Formula; Method; Energy change in the hop [eV]
O-Si⁴⁺-O pathway for silicon migration around site 30 in glassy SiO2 (model A, θ(Si-O-Si) = 127° and 132°); HSE06 (CP2K, on a learned potential's structure); 1.38
O migration along the O–Si⁴⁺–O path at the Si(001)/SiO2 interface in the +1 charge state under +2.0% strain (model B, around site 16, Si–O–Si angles 143° and 152°); HSE06 (CP2K, on relaxed structures, mesh: 1); 0.170
P hopping along O-Si⁴⁺-O in amorphous SiO2, model D (around 128: Si-O-Si 150° and 133°); HSE06 (VASP, on a learned potential's structure); -3.04